DFT results

Compound; System; Functional; Remark; Result
amorphous SiO2 with 4.1×10¹⁴ OH/cm²; reaction benzaldehyde → C7H6O* (in which the surface's O-Si bond parts), 1.45 nm² cell; rev-vdW-DF2//r2SCAN+rVV10; "r2SCAN+rVV10 missed its lab check on barriers; one patch of a glass that a learned potential made; the slab has a lower form"; "activation barrier (from the adsorbed state) 2.02 eV; transition-state energy (relative to the separated reactants) 0.76 eV"
β-Si3N4(0001) bearing 6.0 NH2 groups and 6.0 NH groups per nm²; "reaction N-H* + N-SiH2(NHtBu)* → (N)2SiH2* + tBuNH2 (later ligand exchange; following N-H* + SiH2(NHtBu)2 → N-SiH2(NHtBu)* + tBuNH2; the grafted Si is bonded to one NH of the surface), 1.50 nm² cell"; RPBE//r2SCAN+rVV10; r2SCAN+rVV10 missed its lab check on barriers; "activation barrier 2.36 eV; reverse barrier (from the adsorbed products) 1.97 eV"
F-terminated Si(100)-(2×1), one F per dimer atom; etch step (*Si)2(*SiF)SiF + H(g) → (*Si)2SiHF + *SiF• (H• breaking the Si-Si dimer bond), 1.18 nm² cell; r2SCAN+rVV10; "this method missed its lab check on barriers; no saddle was found; semilocal DFT tends to lower or remove radicals' barriers"; activation barrier (from the start of the path) 0.00 eV
hydrogen-passivated silicon (110) surface outside the reaction site; reaction Br* + H* → HBr(g) (recombinative desorption) at two bonded surface atoms (Si-Br and Ge-H), 1.25 nm² cell; rev-vdW-DF2//r2SCAN+rVV10; r2SCAN+rVV10 missed its lab check on barriers; "activation barrier 2.11 eV; reverse barrier (from the adsorbed products) 0.02 eV; overall barrier (largest rise from any state to a later one, desorption included) 2.40 eV"
pristine (110) facet of InP; "reaction H2O(g) → OH* + H* (dissociative adsorption; OH goes to the In atom and H to the P atom) at two top atoms that surface each other across a trough (bare In and bare P), 1.47 nm² cell"; r2SCAN+rVV10; this method missed its lab check on barriers; "activation barrier (from the adsorbed state) 0.88 eV; transition-state energy (relative to the separated reactants) -0.10 eV; reverse barrier 0.16 eV"